Simulation summary

* gas-phase oxidative addition Pt(CH3)2(cod) + SiH2Cl2 → PtH(SiHCl2)(CH3)2(cod), cod: 1,5-cyclooctadiene: r²SCAN-D4//ωB97X-D3(BJ) (remark: the same calculation in ωB97M-V missed its lab check on activation energies) enthalpy barrier at 298 K with respect to the free reactants on the singlet potential energy surface 45.8 kJ/mol
* GaF3(01-12) with one added GaF3 unit, reaction Ga* + 3 F* + Hacac(g) → GaF2(acac)(g) + HF(g) at the added Ga atom (originally bonded to 6 F), 2.01 nm² cell: r²SCAN+rVV10 (remark: this method missed its lab check on which materials etch) energy change of the overall reaction per etched atom 1.91 eV
* amorphous InGaZnO4 of low density (4.75 g/cm³), In atom (bonded to 5 O at 2.03 to 2.23 Å), defect-free, quenched sample 2: HSE06 on r²SCAN geometries (remark: such values missed their lab check, which had only other elements; a learned potential made the glass) ¹¹⁵In NMR quadrupolar coupling parameter C_Q 433 MHz
* third intermediate in the aqueous cleavage of the Ge-O bond of Ge(OH)2F-OGe(OH)3 (a cluster model of GeO2) by water, 3 further explicit waters, in pure water, associative path; at this point: adduct: B3LYP-D4/C-PCM interatomic distance r(Ge-O) for the bond to the departing group 2.032 Å
* a free-standing (010) film of 8 cation layers cut from polar orthorhombic (Pca21) ZrO2, polar axis c, with 2 H2O taken up on each face per 27 Å² cell: r²SCAN+rVV10 (remark: the same calculation in HSE06 missed its lab check; sensitive to the arrangement of H; the k-mesh can miss a band edge) ionisation potential from the bulk valence band maximum averaged over the two faces 7.19 eV
* Si-terminated (112) slab of tetragonal MoSi2 with S substituted at one Si site 0.5 Å below the surface: r²SCAN+rVV10 on rescaled rev-vdW-DF2 geometries (remark: the same calculation in rev-vdW-DF2 missed its lab check on pure metals; metastable, as a structure with a displaced host atom lies lower) S-for-Si substitutional energy with μ(S) = E(H2S, gas) − E(H2, gas) and μ(Si) = E(solid Si) per atom -0.38 eV, seg. energy (ref. like site at depth 4.4 Å, negative favors this site) -1.45 eV
* aqueous conversion of [Cu(CH4N2S)(H2O)3]⁺ (tetrahedral, singlet, ligand bound by 1 S) to [Cu(CH4N2S)(H2O)2]⁺ (T-shaped, singlet, ligand bound by 1 S), balanced by liquid water; ligand, in any protonation state: thiourea: ωB97M-V/SMD//B3LYP-D4 with 12 explicit outer waters and a learned potential's vibrations (remark: not checked against measurements; unsure by about 10 kJ/mol) standard Gibbs energy difference (products − reactants) at 25 °C 10.0 kJ/mol
* Ni(acac)2 adsorbed on Ni/Si-terminated NiSi(111) precovered with 2.6 Si per nm², 1.54 nm² cell, acac: acetylacetonate: rev-vdW-DF2 Bader charge on the adsorbate (net) -2.14 e, adsorbate-induced work function change -1.27 eV, maximum harmonic vibrational wavenumber of the adsorbate 3096 cm⁻¹